## ordered Hf₂Ge₀.₅Si₀.₅ (I422, no. 97), (100) facet, 9.8-Å-thick slab
v2-sregTM results
work function Φ: 3.2 eV

## Ta2WGe6 (C222), Bi substituting for Ge (next to 5 Ge, 2 Ta and 3 W), 1 in 24
LDA (VWN) results
N(E) within ~0.4 eV of E_F: 0.366 states/eV per atom

## Ta₂O₅ (Cmmm, no. 65), neutral point defect Cᵢ, 28 atoms/cell
r2SCAN results
maximum host-atom displacement: 0.661 angstrom

## Pt₃Zr₂Se₁₀ (C2/m, no. 12)
r2SCAN+D3(BJ) results
volume per atom: 23 Å3/atom

## Pt₃SnSe₈ (C2/m, no. 12), neutral point defect Fᵢ, 24 atoms/cell
r2SCAN+SOC results
calculated widest band gap in the vicinity of the Fermi level: 0.293 eV
calculated E_gap (HOMO-LUMO): 0.000 eV

## IrTa (Pmma, no. 51)
vdW-DF-cx results
remark: doubtful: it includes the strain energy of another functional's geometry
ΔH_f: -0.6 eV per atom

## InAuAg₂ (P3m1, no. 156), (11-20) facet, 9.0-Å-thick slab
r2SCAN results
average distance from each atom to its closest neighbor: 2.797 angstrom
film thickness t from the outermost nuclear positions: 8.616 angstrom
smallest interatomic separation: 2.736 angstrom

## SnZnRhRu (F-43m, no. 216), (110) facet, 6.5-Å-thick slab
r2SCAN+rVV10 results
work function Φ: 4.7 eV

## TaCaSr₂O₆ (P2₁/c, no. 14), point defect Ba_{Ca}, sublattice concentration 1/4
vdW-DF-cx results
remark: doubtful: it includes the strain energy of another functional's geometry
substitutional energy: 1.5 eV

## Sn₂AlZr₅ (C2/c, no. 15), neutral point defect V_{Al}, 32-atom host supercell, chemical potentials taken from the elemental phases
HSE06 results
remark: doubtful: it includes the strain energy of another functional's geometry
E_form: 4.0 eV

## ReMo₃S₄Se₄ (Pmm2, no. 25)
LDA results
N(E) within ~0.4 eV of E_F: 0.237 states/eV per atom

## Hf5TaFe4 (P4/mmm), (110) surface, 8.8 Å film
PET-OMat-S (machine-learned potential) results
surface energy: 2.0 J/m²

## ZnBa₂NAs (P2₁/m, no. 11)
HSE06 results
calculated lowest direct band-gap energy E_dir: 1.423 eV

## Mn₆Nb₄SiGe (P-3m1, no. 164)
r2SCAN results
volume per atom: 14 Å3/atom

## SnGa₄Zn₃Ca₂ (P-4m2, no. 115), neutral point defect Cᵢ, 30 atoms/cell
r2SCAN results
maximum host-atom displacement: 0.314 angstrom

## MoNi2Si2 (P4/mbm), (100) surface, 13.4 Å film
MACE-MPA-0 (machine-learned potential) results
surface energy: 2.3 J/m²

## Au₂Y₂Sr₂Se₃S₃ (Pm, no. 6)
PBEsol results
remark: doubtful: the cell and its end members may not have kept one structure
formation energy referenced to the P21/m phases of SrYAuSe₃ and SrYAuS₃: 31.34 meV/atom

## GaPd₉Zr₂ (P4/mmm, no. 123), point defect Ti_{Zr}, sublattice concentration 1/4
HSE06 results
N(E) within ~0.4 eV of E_F: 0.183 states/eV per atom

## Ir₃Ca₂Si (R-3m, no. 166), neutral point defect Ir_{Si}, 24-atom host supercell, chemical potentials taken from the elemental phases
MACE-MPA-0 (machine-learned potential) results
E_form: 0.9 eV

## ZnHgCd₃S₅ (R3m, no. 160), (11-20) facet, 4.1-Å-thick slab
SOGGA results
remark: doubtful: it includes the strain energy of another functional's geometry
surface energy: 0.3 J/m²

## IrFe₃ (Fm-3m, no. 225)
r2SCAN results
cell parameter a: 5.881 angstrom

## MoCoNi2Si5 (Imm2), (010) surface, 3.8 Å film
HSE06 results
remark: doubtful: it includes the strain energy of another functional's geometry
surface energy: 1.8 J/m²

## Cu₃MnTe₄ (P-43m, no. 215), neutral point defect Mn_{Te}, 32-atom host supercell, chemical potentials taken from the elemental phases
r2SCAN results
E_form: 2.0 eV

## HfTe (P-6m2, no. 187)
r2SCAN-L results
N(E) within ~0.4 eV of E_F: 0.203 states/eV per atom